Computed values

* rutile GeO2 (P4_2/mnm), substitutional osmium impurity at the germanium site, charge +1, spin 3/2, about D2h symmetry, nucleus: Ge with 6 O at 1.84 to 1.91 Å, 2.94 Å from the atom with the most spin, mean of 2 alike: HSE (remark: the ground state is unsure) ⁷³Ge NQCC (eQV_zz/h) 14.6 MHz, quadrupole asymmetry parameter 0.83, spin density integrated over the atom's Voronoi cell 0.014 electrons, atomic s spin population ρs (PAW sphere) 0.010 electrons, site-projected net spin of p character (PAW sphere) 0.008 electrons, Nd↑ − Nd↓ in the atom's PAW sphere 0.001 electrons